DFT results

Crystal & Space group & Method & Result \\
\hline
TaNi$_{4}$Al$_{3}$ & R$\bar{3}$m & r2SCAN & ħω of the lowest plasmon 17.29 eV; width of the photon-energy range with hyperbolic dispersion 0.00 eV \\
L12 Pt$_{3}$Sn & - & r2SCAN & ħω of the lowest plasmon 19.74 eV \\
BaCr$_{2}$P$_{2}$ & I4/mmm & r2SCAN & ħω of the lowest plasmon 12.64 eV; width of the photon-energy range with hyperbolic dispersion 0.00 eV \\
Ta$_{6}$Nb & R$\bar{3}$ & r2SCAN & ħω of the lowest plasmon 20.19 eV \\
V6PdGe & Pm-3 & r2SCAN & ħω of the lowest plasmon 17.82 eV; plasmonic figure of merit −ε′/ε″ at 633 nm 0.15 \\
ZrCoBN & P4/nmm & r2SCAN & ħω of the lowest plasmon 4.96 eV; optical transparency window width ΔE above the plasmon 0.00 eV \\
gamma′-Cu$_{3}$Al & - & r2SCAN & ħω of the lowest plasmon 14.21 eV \\
Pd6PtAg & Fm-3m & r2SCAN & ħω of the lowest plasmon 23.52 eV \\
LaPdAg2 & Cmcm & r2SCAN & ħω of the lowest plasmon 8.41 eV \\
NbWB & Cmcm & r2SCAN & ħω of the lowest plasmon 23.09 eV; width of the photon-energy range with hyperbolic dispersion 0.00 eV \\
Ta$_{4}$Nb$_{3}$ & R$\bar{3}$m & r2SCAN & ħω of the lowest plasmon 13.75 eV; width of the photon-energy range with hyperbolic dispersion 0.00 eV \\
Ni3Sn-type La$_{3}$Al & - & r2SCAN & ħω of the lowest plasmon 10.81 eV \\
Pt$_{6}$GaSn & P4/mmm & r2SCAN & ħω of the lowest plasmon 21.10 eV; width of the photon-energy range with hyperbolic dispersion 0.00 eV \\
Fe$_{2}$CoSn & F$\bar{4}$3m & r2SCAN & ħω of the lowest plasmon 15.22 eV \\
MgPt$_{5}$Ge & P4/mmm & r2SCAN & ħω of the lowest plasmon 20.34 eV \\